Computed values

With LAK on r2SCAN geometries, we obtain for a Zn atom (bonded to 4 O; 2.71 Å from the defect) at interstitial H (charge -1; as a hydroxyl; nearest metals Ga at 2.3 Å, Ga at 2.4 Å, Ga at 2.7 Å, Zn at 2.7 Å and Zn at 2.7 Å) in InGaZnO4 (amorphous) (remark: such values missed their lab check; a learned potential made the glass; the structure isn't a minimum in HSE06; it may ionize in a larger cell; metals trap two of the electrons, and in HSE06 such forms are almost never as stable as charge +1; includes a lasting rearrangement of the glass) a QCC C_Q for Zn-67 of 27.6 MHz.